First-principles data

compound & space group & case & method & remark & direct NMP hole capture cross section, 300 K, charge state 0 [cm²] \\
\hline
bixbyite In2O3 & Ia-3 & Cd on In's site, on the In site with 6 O neighbours at a mean 2.19 Å, net spin 2 μB at charge +1 and 1 μB at charge 0 & DD-r2SCAN + one-dimensional multiphonon theory with HSE06 coupling & the same atoms are lower as another defect; the carrier moves to other atoms on the way, and a lower barrier may exist; the host also self-traps holes; such values missed their lab check badly, and real capture can be far faster & 6e-16 \\
4H-SiC & P63mc & Ru on Si's site, on the hexagonal site of Si, net spin 1 μB at charge +1 and 0 μB at charge 0 & DD-r2SCAN + one-dimensional multiphonon theory with HSE06 coupling & such values missed their lab check badly, and real capture can be far faster & 9.8e-20 \\